Simulation summary

Q: What does DD-RSH-CAM give for a Ni(i) center in B-niobium(V) oxide (remark: a further charge may be stable; a lower state may be missing; this method missed its lab check)?
A: The highest stable charge is 4 e and the lowest stable charge is 0.00 e.

Task: estimate the DFT-HSE06 result for a Cu(i) center in ordered Ga0.5Al0.5Sb in P-4m2, tetragonal (alloy with an ordered atomic arrangement) (remark: a lower state may be missing; this method missed its lab check).
Answer: highest stable charge 1 e and lowest stable charge 0.00 e

Task: estimate the DFT-HSE06 result for a K(As) center in monoclinic arsenic selenide in P21/c, monoclinic (4e site, 3-fold Se coordination, ⟨d⟩ = 2.42 Å) (remark: a further charge may be stable).
Answer: highest stable charge 0.00 e and lowest stable charge -2 e

Task: estimate the DFT-HSE06 result for a Ta(i) center in rhombohedral bismuth telluride in R-3m, rhombohedral (remark: a lower state may be missing; a charge may not be stable; a further charge may be stable; this method missed its lab check).
Answer: highest stable charge 5 e

Task: estimate the DFT-HSE06 result for a Cu(i) center in rock-salt lead(II) sulfide (remark: a lower state may be missing; this method missed its lab check).
Answer: highest stable charge 1 e and lowest stable charge 0.00 e

Q: What does DFT-HSE06 give for a F(i) center in BiSbTe3 in P2/m, monoclinic (alloy with an ordered atomic arrangement) (remark: a lower state may be missing; this method missed its lab check)?
A: The highest stable charge is 1 e and the lowest stable charge is -1 e.

Q: What does DD-RSH-CAM give for Pd on Ge's site in alpha-quartz GeO2 in P3121 (remark: a further charge may be stable; the carriers may be the host's own; a charge may not be stable)?
A: The highest stable charge is 4 e.

Task: estimate the r²SCAN with HSE06 band edges result for a F(i) center in bixbyite lanthana (remark: a lower state may be missing; the guest may have taken a host atom's site).
Answer: highest stable charge 1 e

Task: estimate the r²SCAN with HSE06 band edges result for interstitial Pd in WO3 in P21/c (remark: a further charge may be stable; a lower state may be missing).
Answer: highest stable charge 4 e

Task: estimate the r²SCAN with HSE06 band edges result for a P(S) center in ordered ZnSe0.25S0.75 in P-43m, cubic (alloy with an ordered atomic arrangement) (remark: this method missed its lab check).
Answer: highest stable charge 1 e and lowest stable charge -1 e

Q: What does DFT-HSE06 give for Re on Ti's site in tetragonal PbTiO3 in P4mm?
A: The highest stable charge is 3 e and the lowest stable charge is 0.00 e.

Q: What does DFT-HSE06 give for a Cu(Zr) center in ordered Hf0.5Zr0.5O2 in Cmmm, orthorhombic (remark: a charge may not be stable; the carriers may be the host's own; this method missed its lab check)?
A: The highest stable charge is 3 e.

Task: estimate the DFT-HSE06 result for a Fe(i) center in YAG (YAG) (remark: a lower state may be missing; a charge may not be stable; the carriers may be the host's own; this method missed its lab check).
Answer: highest stable charge 4 e

Task: estimate the DFT-HSE06 result for a Zn(i) center in ordered Ga0.75Al0.25P in P-43m, cubic (alloy with an ordered atomic arrangement) (remark: a further charge may be stable; a lower state may be missing; this method missed its lab check).
Answer: highest stable charge 2 e

Q: What does r²SCAN with HSE06 band edges give for a Re(In) center in ordered In0.125Al0.875N in Cm, monoclinic (alloy with an ordered atomic arrangement) (remark: a charge may not be stable)?
A: The highest stable charge is 4 e.

Q: What does r²SCAN with HSE06 band edges give for interstitial Au in Zn2SnO4 in P4122 (remark: a lower state may be missing; the guest may have taken a host atom's site; a further charge may be stable; a charge may not be stable; the carriers may be the host's own)?
A: The highest stable charge is 5 e.

Task: estimate the r²SCAN+rVV10 with HSE06 band edges result for a Sn(Bi) center in rhombohedral bismuth(III) selenide in R-3m, rhombohedral (remark: a further charge may be stable; this method missed its lab check).
Answer: highest stable charge 1 e and lowest stable charge -1 e

Task: estimate the r²SCAN with HSE06 band edges result for a La(In) center in c-indium(III) oxide (substitutional on Wyckoff letter d (multiplicity 24), surrounded by 6 oxygen atoms averaging 2.19 Å away) (remark: a further charge may be stable).
Answer: highest stable charge 1 e

Q: What does r²SCAN with HSE06 band edges give for interstitial Mn in zinc-blende AlAs in F-43m (remark: a lower state may be missing)?
A: The highest stable charge is 2 e and the lowest stable charge is 0.00 e.

Task: estimate the r²SCAN with HSE06 band edges result for a Mg(Al) center in rhombohedral LAO in R-3c, rhombohedral (remark: a further charge may be stable; this method missed its lab check).
Answer: highest stable charge 0.00 e and lowest stable charge -1 e

Task: estimate the r²SCAN+rVV10 with HSE06 band edges result for a Mn(Al) center in ordered In0.75Al0.25As in P-43m, cubic (alloy with an ordered atomic arrangement) (remark: this method missed its lab check).
Answer: highest stable charge 0.00 e and lowest stable charge -1 e

Task: estimate the r²SCAN with HSE06 band edges result for a Co(Ta) center in B-tantala in C2/c, monoclinic (remark: a further charge may be stable; this method missed its lab check).
Answer: highest stable charge 5 e and lowest stable charge -3 e

Q: What does r²SCAN with HSE06 band edges give for a Cr(C) center in silicon carbodiimide nitride (Si2CN4) in Aea2, orthorhombic (remark: this method missed its lab check)?
A: The highest stable charge is 2 e.

Q: What does r²SCAN with HSE06 band edges give for interstitial Ti in InAlP2 in P-4m2 (remark: a lower state may be missing; a charge may not be stable)?
A: The highest stable charge is 4 e and the lowest stable charge is -1 e.